{"compound": "uncovered (111) face of CoSi₂ with a terminal silicon–cobalt–silicon trilayer", "system": "C atom (in a molecule with no bond to the surface; bonded to 3 H and C; one of 3 alike) of intact adsorbed GaEt3, coverage 0.91 per nm²", "method": "RPBE ΔSCF on r²SCAN+rVV10 geometries", "remark": "not checked against measurements; at best metastable, as a reacted form is lower", "C 1s core-level shift vs. C bonded to 3 H and C in gaseous TEGa (adsorbate-free surface work function added) [eV]": -1.69}
{"compound": "CH₃F on Al/Ru-terminated RuAl(110)", "method": "RPBE//rev-vdW-DF2", "remark": "the same calculation in rev-vdW-DF2 missed its lab check", "E_ads (negative if bound) [eV]": 0.10, "formation energy taking CH₄(g), HF(g) and H₂(g) as reference states [eV]": 1.31}
{"compound": "A-La₂O₃", "system": "vanadium-for-La substitution, charge 0, spin 1, about C3v symmetry, nucleus: O with 1 V at 1.91 Å and 3 La at 2.51 to 2.57 Å, 1.91 Å from the atom with the most spin, mean of 3 alike", "method": "r²SCAN on HSE06 geometries", "remark": "in a test radical the isotropic part was over 25% off the all-electron value", "isotropic ¹⁷O HFCC [MHz]": 1.30, "axial component of the ¹⁷O hyperfine tensor, (A∥ − A_iso)/2 [MHz]": -3.52}
{"compound": "amorphous ternary oxide containing indium and zinc in a mole ratio of 2 to 1", "system": "In atom (bonded to 5 O and 1 H; to 5 O without the defect; 2.04 Å from the defect) at interstitial H (charge -1; as H on metal; nearest metals Zn at 1.7 Å, In at 2.0 Å, Zn at 2.5 Å, In at 3.1 Å and In at 3.3 Å)", "method": "r²SCAN", "remark": "not checked against measurements; a learned potential made the glass; usually not the lowest form at this charge; includes a lasting rearrangement of the glass; without the cell's charged background, about 0.2 eV higher per unit of positive charge; with the core hole its sign may differ", "initial-state chemical shift of the In 1s binding energy from its mean in the defect-free film [eV]": -0.42, "initial-state In 1s core-level binding energy shift relative to the same atom in the defect-free structure [eV]": -0.15}